DFT results

r2SCAN+rVV10 predicts that NaLi2InBr6 (R3) has an absolute value of the nuclear quadrupole coupling constant of indium of 0.768 MHz and a highest pure quadrupole resonance frequency of indium of 0.128 MHz.